Calculated properties

We ran r²SCAN on orthorhombic Sn4Pt4La3 [Immm, no. 71] and found that its Sn 5s electron count per atom (filled states) is 1.3, its tin 5s band centre (filled states only, Fermi level at zero) is -7.87 eV, its Sn 5p electron count per atom (filled states) is 2.8 and its tin 5p band centre (filled states only, Fermi level at zero) is -2.90 eV.
We ran r²SCAN on monoclinic In2PdCa8 [C2/m, no. 12] and found that its ρλ product along the least favorable axis is 41.6 ×10⁻¹⁶ Ω m².
We ran r²SCAN on monoclinic Pt2Ir5La12 [C2/m, no. 12] and found that its plasma energy is 1.83 eV, its r.m.s. Fermi speed is 2.31 ×10⁵ m/s, its ρ_0λ product is 36.5 ×10⁻¹⁶ Ω m², its ħω_p,min is 1.64 eV, its ħω_p (max) is 2.06 eV and its product of bulk resistivity and mean free path (ρ_0λ) along the optimal axis is 29.9 ×10⁻¹⁶ Ω m².
We ran HSE on tetragonal HgMgSe2 [P-4m2, no. 115] and found that its computed minimum direct band gap is 1.51 eV, its bandgap calculated with spin–orbit coupling (SOC) is 1.39 eV and its computed minimum direct band gap with spin-orbit coupling is 1.39 eV.
When rhombohedral SrZrB2O6 [R-3, no. 148] is calculated with r²SCAN, the effective mass of electrons in the (001) plane is 2.0 m₀ and the conduction-band effective mass along c is 3.6 m₀.
When tetragonal Ru5V4Li [P4/mmm, no. 123] is calculated with r²SCAN, the volume-normalized absorption cross section of a small nanosphere in water (400–700 nm) is 6.8 μm²/μm³ and the volume-normalized absorption cross section of a small nanosphere in water (700–1350 nm) is 2.7 μm²/μm³.
We ran r2SCAN+rVV10 on the 155Gd Mössbauer parameters of tetragonal ScGdSb [P4/nmm, no. 129] and found that its Gd Mössbauer isomer shift with respect to a source in SmPd3 is 0.52 mm/s and its η of the EFG at Gd is 0.00.
When Pd(NH3)2(NO2)2 [P-1] is calculated with r2SCAN+rVV10, the Pd 4d electron count per atom (filled states) is 8.7, the occupied Pd 4d band centre relative to the VBM is -1.67 eV, the O 2p electron count per atom (filled states) is 4.4, the occupied O 2p band centre relative to the VBM is -3.87 eV, the N 2p electron count per atom (filled states) is 3.4 and the occupied N 2p band centre relative to the VBM is -6.37 eV.
We ran r2SCAN+rVV10 on monoclinic AgLaSrS3 [C2/m, no. 12] and found that its conduction-band effective mass along c is 0.37 m₀, its conduction-band effective mass along b is 0.40 m₀ and its m_e* (⊥ bc) is 1.1 m₀.
When Mg5Ir2AgIn2 [P4/mbm] is calculated with r²SCAN, the density of states at the Fermi energy is 0.28 per eV per atom.
We ran r²SCAN on orthorhombic Sn2InPd3 [Cmcm, no. 63] and found that its Pd 4d electron count per atom (filled states) is 9.3, its palladium 4d band centre (filled states only, Fermi level at zero) is -3.46 eV, its In 5s electron count per atom (filled states) is 1.3, its indium 5s band centre (filled states only, Fermi level at zero) is -5.44 eV, its In 5p electron count per atom (filled states) is 1.8 and its indium 5p band centre (filled states only, Fermi level at zero) is -3.19 eV.
We ran r2SCAN+U shifted to the HSE06 gap on triclinic Ca2MgMn2O8·2H2O [P-1, no. 2] and found that its direct-transition absorption onset at α = 1 × 10⁴ cm⁻¹ is 3.76 eV, its computed onset–gap separation (E_onset − E_gap) is 0.12 eV, its direct-transition absorption onset at α = 10 × 10⁴ cm⁻¹ is 3.82 eV, its α_dir(589 nm) is 0.00 per μm and its limiting efficiency of a 0.5-micrometre-thick solar cell based on the direct absorption spectrum is 0.4 %.